DFT results

* CdTe$_{6}$Zn$_{5}$ in Pmm2: M08-HX theoretical band-gap energy 4.68 eV